Simulation summary

We ran DFT-PBEsol on ZrNi6Sb (P4/mmm, tetragonal) and found that its volume is 13 Å³/atom.
When Cu2SiSeTe2 (Cmc21, orthorhombic) is calculated with DFT-r2SCAN, the volume is 24 Å³/atom.
We ran DFT-PBEsol on Ga3SiCP3 (Pm, monoclinic) and found that its volume is 17 Å³/atom.
We ran DFT-PBEsol on CoCuAl3 (R3m, rhombohedral) and found that its volume is 14 Å³/atom.
When Hf2Zr2CN (C2) is calculated with DFT-PBEsol, the volume is 16 Å³/atom.
We ran DFT-PBEsol on FrLuS2 (R-3m, rhombohedral) and found that its volume is 27 Å³/atom.
We ran DFT-HSE06 on Y2LuAu5 (Amm2) and found that its volume is 22 Å³/atom.
When Mo3VS2Se6 (Pm, monoclinic) is calculated with rev-vdW-DF2, the volume is 20 Å³/atom.
When InAl2As3 (Pmn21, orthorhombic) is calculated with PET-OMat-S (machine-learned potential), the volume is 25 Å³/atom.
When NbW3Co2Ni2Ge4 (Pm, monoclinic) is calculated with DFT-HSE06, the volume is 13 Å³/atom.
We ran DFT-PBEsol on La2TaN3O (Immm, orthorhombic) and found that its volume is 15 Å³/atom.
When zincblende gallium bismuthide is calculated with DFT-PBEsol, the volume is 32 Å³/atom.
When AuAsTe (Cm, monoclinic) is calculated with PET-OMAD-S (machine-learned potential), the volume is 23 Å³/atom.
When ordered Ta0.25Nb0.75S2 (R-3m, rhombohedral) is calculated with r2SCAN+D3(BJ), the volume is 20 Å³/atom.
When AuGeP2 (I-42d, tetragonal) is calculated with PET-OMat-S (machine-learned potential), the volume is 21 Å³/atom.
When InSbS2 (Cm, monoclinic) is calculated with r2SCAN+rVV10, the volume is 26 Å³/atom.